Task: estimate the DFT-r2SCAN result for As1 Cu1 Ge1 S1 in Pmn21, No. 31.
Answer: volume 20.1 Å³/atom

Q: What does DFT-r2SCAN give for the (01-1) facet of Gd1 K1 Mo2 O8 in P-1, No. 2?
A: The surface energy is 0.41 J/m2.

Task: estimate the DFT-HSE06 result for GaAlO2 in R-3m (remark: without spin-orbit coupling).
Answer: theoretical band gap 0.00 eV

Task: estimate the HSE06+D3 result for cinnabar CdTe.
Answer: theoretical least direct gap 1.23 eV, theoretical band gap with spin-orbit coupling 0.96 eV, density 6.72 g/cm³ and energy above competing phases 57 meV/atom
Experimentally, CdTe (F-43m) has a band gap of 1.45 eV (bulk) and a density of 5.86 g/cm³ (300 K). Experimentally, CdTe (zinc blende, F-43m) has a band gap of 1.47 eV (298 K).

Task: estimate the DFT-r2SCAN result for Mn3 Pd5 Sn2 in R-3m, No. 166 (remark: 86% if the elements aren't told apart).
Answer: share of the equilibrium shape on its main form of face 44 %

Task: estimate the DFT-r2SCAN result for Mg2 Os1 Y3 in Cmmm, No. 65.
Answer: energy of formation -0.19 eV/atom

Q: What does r²SCAN+rVV10 give for Co7 In14 Zr9 in Fm-3m, No. 225?
A: The surface energy of the lowest termination of the easiest face is 0.99 J/m².

Q: What does DFT-r2SCAN give for Ni5 Ru1 Sc6 in Cmmm, No. 65?
A: The shear modulus is 48 GPa and the Young's modulus is 128 GPa.

Task: estimate the r²SCAN, from the Fermi surface result for Ni5Ge3 in C2/c.
Answer: mean plasma frequency 3.50 eV

Q: What does DFT-r2SCAN give for Al1 Ba3 O5 in I4/mcm, No. 140?
A: The volume is 16.9 Å³/atom.

Task: estimate the DFT-r2SCAN result for the (-111) facet of Hf3 O8 Sn1 in P1, No. 1.
Answer: surface energy 1.38 J/m2

Q: What does r²SCAN+U give for Ba16 Ge1 Mn7 O32 in C2/m, No. 12?
A: The shear modulus is 54 GPa and the Young's modulus is 137 GPa.